Calculated properties

With PBEsol ΔSCF on HSE06 geometries, we obtain for a Si atom (bonded to 1 O at 1.61 Å and 3 Si at 2.33 to 2.35 Å; bonded to the added O; 7.5 Å into the Si from the Si/SiO2 interface at the channel's upper face) at interstitial O (charge 0; 6.5 Å into the Si from the Si/SiO2 interface at the channel's upper face) in a stack of HfO2/SiO2/Si(001) (remark: atoms' shifts narrowly missed their lab check; one small model of the interface; the frozen core made Si's shifts 12% too large in test molecules) a Si 2p core-level binding-energy shift ΔEB from the average peak position inside the pristine silicon of 0.50 eV, a silicon 2p chemical shift excluding final-state screening, referred to the average photoemission line inside the Si without the defect of 0.21 eV and a screening contribution to the Si 2p binding-energy shift with respect to the average inside the silicon without the defect of 0.29 eV.
Calculations on a Si atom (bonded to 2 O at 1.61 to 1.76 Å and 2 Si at 2.33 to 2.35 Å; 2.4 Å from the defect's centre; 0.5 Å into the Si from the interface) at an O vacancy with added H (charge +3; 0.5 Å into the amorphous HfO2 from the interface) in a stack of HfO2 layer on the (001) surface of silicon with PBEsol ΔSCF on HSE06 geometries (remark: atoms' shifts narrowly missed their lab check; one small model of the interface; includes a wider rearrangement of the stack; atoms move off their sites; the passivant doesn't stay bonded at the defect; the frozen core made Si's shifts 12% too large in test molecules) yield a Si 2p core-level binding-energy shift ΔEB from the average peak position inside the pristine silicon of 1.82 eV, a silicon 2p chemical shift excluding final-state screening, referred to the average photoemission line inside the Si without the defect of 1.22 eV and a screening contribution to the Si 2p binding-energy shift with respect to the average inside the silicon without the defect of 0.60 eV.
Calculations on a Si atom (bonded to 3 O at 1.63 to 1.68 Å and 1 Si at 2.58 Å; 1.4 Å from the defect's centre; 2.0 Å into the amorphous SiO2 from the interface) at an O vacancy (charge 0; 3.1 Å into the amorphous SiO2 from the interface) in a stack of amorphous Hf0.5Zr0.5O2/amorphous SiO2 heterostructure with r²SCAN ΔSCF on HSE06 geometries (remark: atoms' shifts narrowly missed their lab check; one small model of the interface; the frozen core made Si's shifts 12% too large in test molecules) yield a Si 2p binding energy shift relative to the average inside the defect-free amorphous SiO2 of -0.47 eV.
Calculations on a substitutional Pt impurity at the Si site (Pt_Si) in 4H-SiC (4H polytype, charge +2, on the Si site with 4 C at 1.89 to 1.90 Å, atom: Si with 4 C at 1.87 to 1.91 Å, 3.1 Å from the defect) with PBEsol ΔSCF on r²SCAN geometries (remark: such values missed their lab check; the frozen core may make Si's shifts 10 to 20% too large) yield a silicon 2p core-electron binding energy minus its value at the same site in the defect-free lattice of 0.73 eV and a Si 2p XPS chemical shift vs. the mean of all silicon sites in the defect-free crystal of 0.75 eV.
Calculations on a Si atom (bonded to 2 Si at 2.34 to 2.42 Å and 1 Ge at 2.42 Å; 2.0 Å from the defect's centre; 6.4 Å into the Si0.5Ge0.5 from the interface) at a Si vacancy (charge -2; 7.7 Å into the Si0.5Ge0.5 from the interface) in a stack of pseudomorphic Si0.5Ge0.5/Si(001) with r²SCAN ΔSCF on HSE06 geometries (remark: atoms' shifts narrowly missed their lab check; one small model of the interface; not converged with the cell's size; the frozen core made Si's shifts 12% too large in test molecules) yield a Si 2p binding energy shift referenced to the average in the interior of defect-free Si0.5Ge0.5 of -0.98 eV.
Calculations on a Si atom (bonded to 3 C at 1.83 to 1.88 Å; 3.5 Å from the defect's centre; 0.9 Å into the 4H-SiC from the interface at the Si face (0001) of 4H-SiC) at a C dangling bond (backed by three Si, a C adatom over a second-layer C) with N in place of the C (charge -1; spin moment 1 μB; 0.3 Å into the amorphous SiO2 from the interface at the Si face (0001) of 4H-SiC) in a stack of SiO2/4H-SiC (polar faces) with r²SCAN ΔSCF on HSE06 geometries (remark: atoms' shifts narrowly missed their lab check; one small model of the interface; the mean of any spin-split line; its carriers may lie in a trap of the stack's own; atoms move off their sites; the frozen core made Si's shifts 12% too large in test molecules) yield a defect-induced shift in the Si 2p binding energy of the same atom of -0.92 eV.
With PBEsol ΔSCF on HSE06 geometries, we obtain for a Si atom (bonded to 1 O at 1.66 Å and 3 Si at 2.34 to 2.39 Å; 2.4 Å from the defect's centre; 3.5 Å into the Si from the interface) at a Si vacancy (charge +2; 2.1 Å into the Si from the interface) in a stack of SiO2/Si(001) stack stretched biaxially by 1.5% (remark: atoms' shifts narrowly missed their lab check; one small model of the interface; atoms move off their sites; the frozen core made Si's shifts 12% too large in test molecules) a defect-induced shift in the Si 2p binding energy of the same atom of 1.30 eV, an initial-state contribution to the Si 2p core-level shift relative to the same atom without the defect of 1.19 eV and a final-state contribution to the Si 2p core-level shift relative to the same atom without the defect of 0.11 eV.
With r²SCAN ΔSCF on HSE06 geometries, we obtain for a Si atom (bonded to 1 H at 1.63 Å, 3 Ge at 2.36 to 2.53 Å and 1 Si at 2.37 Å; bonded to the added H; 6.2 Å into the Si0.5Ge0.5 from the Si0.5Ge0.5/SiO2 interface at the channel's upper face) at interstitial H (charge -1; 7.2 Å into the Si0.5Ge0.5 from the Si0.5Ge0.5/SiO2 interface at the channel's upper face) in a stack of HfO2/SiO2 on Si0.5Ge0.5(001) strained to Si (remark: atoms' shifts narrowly missed their lab check; one small model of the interface; the alloy is an ordered stand-in; the frozen core made Si's shifts 12% too large in test molecules) a defect-induced shift in the Si 2p binding energy of the same atom of -0.40 eV.